GW (G0W0@r2SCAN) run on C4H5NO4S in No. 2 finished: calculated smallest direct gap = 6.691 eV
PBEsol run on Ba4W2SO7 in No. 12 finished: volume = 16.4 Å³/atom